Calculated properties

We ran B3LYP-D4/C-PCM on the aqueous cleavage of the Si-O bond of SiF3-OSO2OH (a cluster model of SiO2 in sulfuric acid) by HF (microsolvated by 3 extra waters, 1 mol/L etchant, associative route) (remark: this method missed its lab check) and found that its Gibbs energy rise at 25 °C (between the two points that set ωB97M-V's barrier) is 23.6 kJ/mol.
When the breaking of the Si-Ge bond in a cluster model of SiGe, SiH2F-GeH3, on reaction with OH⁻ in the aqueous phase (microsolvated by 3 extra waters, 1 mol/L etchant, associative route) is calculated with B3LYP-D4/C-PCM (remark: this method missed its lab check; rough, as its top isn't a saddle; ωB97M-V's barriers for Ge and SiGe are far above those from measured etch rates), the Gibbs energy rise at 25 °C (between the two points that set ωB97M-V's barrier) is 35.9 kJ/mol.
When F⁻-assisted hydrolysis of the Si–N bond in the silicon nitride cluster model Si(OH)3-N(SiH3)2 in aqueous solution (with 3 extra water molecules treated explicitly, 1 mol L⁻¹ etchant, direct pathway involving no adduct) is calculated with B3LYP-D4/C-PCM (remark: this method missed its lab check; ωB97M-V's Si-N barriers are far below those from measured etch rates), the Gibbs energy rise at 25 °C (between the two points that set ωB97M-V's barrier) is 104.5 kJ/mol.
When the aqueous cleavage of the Si-Si bond of SiH(OH)-SiH2 in the ring SiH(OH)(SiH2)3 (a cluster model of amorphous silicon) by HF2⁻ (microsolvated by 3 extra waters, 1 mol/L etchant, associative route) is calculated with B3LYP-D4/C-PCM (remark: this method missed its lab check), the Gibbs energy rise at 25 °C (between the two points that set ωB97M-V's barrier) is 58.4 kJ/mol.
When the aqueous cleavage of the Si-N bond of SiH3-NHSiH3 (a cluster model of hydrogen-rich nitride or polysilazane) by acid hydrolysis with H3O⁺ (3 further explicit waters, etchant at 1 mol/L, associative path) is calculated with B3LYP-D4/C-PCM (remark: this method missed its lab check; rough, as its top isn't a saddle; ωB97M-V's Si-N barriers are far below those from measured etch rates), the Gibbs energy rise at 25 °C (between the two points that set ωB97M-V's barrier) is 35.5 kJ/mol.
When the aqueous cleavage of the Sn-O bond of Sn(OH)3-OGa(OH)2(H2O) (a cluster model of an oxide of In, Ga, Zn or Sn, such as IGZO or ITO) by H3PO4 (1 M etchant, 3 more waters treated explicitly, bond from the metal to the incoming group forms first) is calculated with B3LYP-D4/C-PCM (remark: this method missed its lab check; rough, as its top isn't a saddle; the metal has fewer neighbors than in many solids, so may react far more easily than its film; the metal may hold too few waters; ωB97M-V's barriers on metals are below measured ones; forms with a further bridge, which can be much lower, were left out), the Gibbs energy rise at 25 °C (between the two points that set ωB97M-V's barrier) is 43.4 kJ/mol.
We ran B3LYP-D4/C-PCM on the Si(NH2)2(OH)-N(SiH3)2 + H3O⁺ acid hydrolysis reaction in water (Si–N cleavage, silicon nitride cluster model) (microsolvated by 3 extra waters, 1 mol/L etchant, associative route) (remark: this method missed its lab check; probably overstates the barrier, as another protonated group would leave first; ωB97M-V's Si-N barriers are far below those from measured etch rates) and found that its Gibbs energy rise at 25 °C (between the two points that set ωB97M-V's barrier) is 84.5 kJ/mol.
When the aqueous cleavage of the Si-O bond of Si(OH)F2-OH by HF with H3O⁺ (3 further explicit waters, etchant at 1 mol/L, its parts already together, associative path) is calculated with B3LYP-D4/C-PCM (remark: this method missed its lab check), the Gibbs energy rise at 25 °C (between the two points that set ωB97M-V's barrier) is 43.8 kJ/mol.
We ran B3LYP-D4/C-PCM on the reaction of aqueous HCl with Ga(OH)2(H2O)-OSn(OH)3 (a model cluster for oxides of In, Ga, Zn or Sn, including IGZO and ITO) that breaks the Ga-O bond (3 additional explicit water molecules, 1 M preassociated etchant, incoming ligand binds to the metal first) (remark: this method missed its lab check; the vibrations don't confirm a saddle; the metal has fewer neighbors than in many solids, so may react far more easily than its film; the metal may hold too few waters; ωB97M-V's barriers on metals are below measured ones; forms with a further bridge, which can be much lower, were left out) and found that its Gibbs energy rise at 25 °C (between the two points that set ωB97M-V's barrier) is 28.6 kJ/mol.
We ran B3LYP-D4/C-PCM on the Si(NHSiH3)2(NH2)-NHSiH3 + H3O⁺ acid hydrolysis reaction in water (Si–N cleavage, silicon nitride cluster model) (microsolvated by 3 extra waters, 1 mol/L etchant, associative route) (remark: this method missed its lab check; ωB97M-V's Si-N barriers are far below those from measured etch rates) and found that its Gibbs energy rise at 25 °C (between the two points that set ωB97M-V's barrier) is 49.9 kJ/mol.
We ran B3LYP-D4/C-PCM on the cleavage of the Al–N bond by NH3 in water for the Al(OH)2(H2O)-NHAl(OH)2(H2O) cluster model of AlN (1 M etchant, 3 more waters treated explicitly, bond from the metal to the incoming group forms first) (remark: this method missed its lab check; the metal has fewer neighbors than in many solids, so may react far more easily than its film; the metal may hold too few waters; ωB97M-V's barriers on metals are below measured ones; forms with a further bridge, which can be much lower, were left out) and found that its Gibbs energy rise at 25 °C (between the two points that set ωB97M-V's barrier) is 72.2 kJ/mol.
When the aqueous oxidation of the Si-H bond of Si(SiH3)(PH2)(OH)-H (a cluster model of silicon with phosphorus) by H2O2 (with 3 extra water molecules treated explicitly, 1 mol L⁻¹ etchant, oxidation via a multistep mechanism) is calculated with B3LYP-D4/C-PCM (remark: this method missed its lab check), the Gibbs energy rise at 25 °C (between the two points that set ωB97M-V's barrier) is 106.6 kJ/mol.
We ran B3LYP-D4/C-PCM on the aqueous cleavage of the Si-O bond of Si(OH)3-OSi(OH)3 (a cluster model of SiO2) by HO2⁻ (keeping its O-O bond) (3 further explicit waters, etchant at 1 mol/L, associative path) (remark: this method missed its lab check) and found that its Gibbs energy rise at 25 °C (between the two points that set ωB97M-V's barrier) is 72.8 kJ/mol.
When the aqueous cleavage of the Si-O bond of SiF3-OGe(OH)3 (a cluster model of SiGe's oxide) by F⁻ (3 further explicit waters, etchant at 1 mol/L, associative path) is calculated with B3LYP-D4/C-PCM (remark: this method missed its lab check), the Gibbs energy rise at 25 °C (between the two points that set ωB97M-V's barrier) is 41.0 kJ/mol.
When the aqueous cleavage of the Si-O bond of Si(OH)-O at a corner of the cage Si4O6, whose other corners bear H (a cluster model of SiO2) by acid hydrolysis with H3O⁺ (microsolvated by 3 extra waters, 1 mol/L etchant, associative route) is calculated with B3LYP-D4/C-PCM (remark: this method missed its lab check; probably too high, as the hydronium must stay beside the bond), the Gibbs energy rise at 25 °C (between the two points that set ωB97M-V's barrier) is 60.4 kJ/mol.
When the aqueous cleavage of the Si-C bond of SiF-CH2 at a corner of the cage Si4(CH2)6, whose other corners bear H (a cluster model of SiC) by water (3 additional explicit water molecules, pure water, associative mechanism) is calculated with B3LYP-D4/C-PCM (remark: this method missed its lab check), the Gibbs energy rise at 25 °C (between the two points that set ωB97M-V's barrier) is 207.4 kJ/mol.